First-principles data

Within AM05, YCo3B2 (P6/mmm, no. 191) is found to have a D(E) averaged from about 0.4 eV below to about 0.4 eV above E_F of 0.594 states/eV per atom.
Substitutional Br on the S site (site 1 of 2) in a sheet of Hf3S4Se2 (25% Br-doped) was studied in PBEsol (remark: doubtful), where its work function φ equals 4.50 eV.
Within PBE, a neutral O monovacancy (4-fold site) in HfZr2SiO8 (I-4, no. 82) (supercell of 24 atoms) is found to have an average displacement of first-nearest-neighbor atoms away from the defect site of -0.214 Å and a maximum host-atom displacement of 0.215 Å.
The (11-20) surface of wurtzite AlP (P63mc) (3.9 Å film) was studied in PBEsol+D3(BJ), where its ionization potential (IP) equals 6.00 eV.
RhCuAl4 (I422, no. 97) was studied in PET-MAD-S 1.6 (machine-learned potential) (remark: without LO-TO splitting), where its ω_max(Γ) equals 355 cm-1.
Within PET-OMat-S (machine-learned potential), a neutral H interstitial defect in ordered In2Te2.5S0.5 (Cm, no. 8) (supercell size: 30 atoms, reference: pure elements) is found to have a defect formation energy of -0.14 eV.
The (110) surface of Ni2AgSn (Fm-3m) (6.5 Å film) was studied in PBEsol, where its work function φ equals 4.78 eV.
A neutral As monovacancy in a sheet of boron arsenide (supercell of 32 atoms) was studied in RPBE+D3, where its ionization potential (IP) equals 4.98 eV.
Substitutional Mg on the Zn site (site 2 of 3) in ordered Cd0.4Zn0.6S (Cm, no. 8) (substitution level 1/9) was studied in PBEsol, where its cell parameter a equals 6.785 Å, its b equals 3.917 Å, its c-axis length equals 16.34 Å, its mean dopant-site bond length (CN = 4) equals 2.451 Å and its change in average atomic volume equals 1.116 %.
Within HSEsol, a sheet of CdNiCl4 (C2/m) (1 layer) is found to have an electron affinity χ of 4.37 eV.
A 2D sheet of platinum disulfide (P-3m1, no. 164) (4 layers thick) was studied in LDA, where its electron affinity χ equals 5.09 eV.
A neutral O monovacancy (4-fold site) in InAlO3 (P6_3/mmc, no. 194) (supercell of 30 atoms) was studied in PBE, where its maximum host-atom displacement equals 0.197 Å.
an ordered CdSe0.5Te0.5(11-20) slab (R3m, no. 160) (4.5 Å thick film) was studied in PBEsol, where its electron affinity χ equals 3.61 eV.
A sheet of tetradymite (Bi2Te2S) (R-3m) (1 layer) was studied in HSEsol, where its electron affinity χ equals 4.53 eV.
CsReN2F2 (C2/c) was studied in PBEsol, where its Cs–neighbour distance averaged over the 10 closest atoms equals 3.098 Å.
Within LDA, a sheet of Sb2Te3 (R-3m) (1 layer) is found to have an ionization potential (IP) of 5.18 eV.
Within optB88-vdW, cuprous oxide (Pn-3m, no. 224) is found to have an aggregate compressional wave velocity V_P of 4.464 km/s, a shear sound speed (polycrystalline) of 0.803 km/s and an elastic Debye temperature θ_D of 115.4 K. As measured, it has a longitudinal speed of sound of 4.5 km/s (single crystal) and a Debye temperature of 185 K (cuprite, low-temperature limit).
Nb3CP2 (R32, no. 155) was studied in PBEsol, where its cell parameter a equals 5.611 Å and its c-axis length equals 9.402 Å.
Within AM05, a K2NiF4-type Sr2MnO4(001) slab (18.8 Å thick film) (remark: not the ground state) is found to have a magnetic moment of 0.43 Bohr magnetons per atom.
ordered SnS0.5Se1.5 (Pm, no. 6) was studied in PBE+D3(BJ), where its mean interlayer distance equals 5.960 Å.
A neutral Zn-on-Cd antisite (site 2 of 2) in CdZn2O3 (Cm, no. 8) (supercell of 36 atoms) was studied in HSE06@PBE, where its calculated max. energy gap near E_F equals 1.871 eV and its calculated HOMO-LUMO gap equals 1.871 eV.
A sheet of Ga2TeSe (R3m) (2 layers) was studied in PET-MAD-S 1.6+D3(BJ) (machine-learned potential), where its energy of cleavage equals 0.31 J m⁻².
Within optB86b-vdW, substitutional Sn on the vanadium site in orthorhombic vanadium pentoxide (Pmmn, no. 59) (12.5% Sn-doped) is found to have a net spin magnetic moment per cell of 1 Bohr magnetons and a maximum local spin moment of 0.697 Bohr magnetons.
a RuRh5(100) slab (C2/m, no. 12) (5.7 Å thick film) was studied in PBE, where its work function φ equals 4.82 eV.